Computed values

## Pt/GaP (100) interface
r²SCAN with HSE06 band edges results
remark: this method failed a lab check: a barrier's change between two contacts on one III–V crystal; this method failed a lab check: a barrier's change between two nitrides or other such compounds on Si or Ge
electron barrier height: 1.29 eV
hole barrier height: 0.94 eV
observed: Pt on GaP: Schottky barrier for electrons 1.45 eV (300 K, n-type, highest reported value), Schottky barrier for holes 0.84 eV ((110) face, laterally homogeneous, image-force corrected, I/V)

## Rh (001) on bixbyite-type In2O3 (110)
r²SCAN+rVV10 with HSE06 band edges results
electron barrier height: -0.07 eV

## Zn (0001) [P6_3/mmc]/Sr3GeO (010) [Pnma] interface
r²SCAN+rVV10 with HSE06 band edges results
remark: this method failed a lab check: a barrier's change between two metals on one substrate
electron barrier height: 0.81 eV
hole barrier height: -0.15 eV

## Pm-3n Mo3Ge(100) on P42/ncm AuI(001)
r²SCAN+rVV10 with HSE06 band edges results
remark: this method failed a lab check: a barrier's change between two metals on one substrate
electron barrier height: 2.00 eV
hole barrier height: 0.10 eV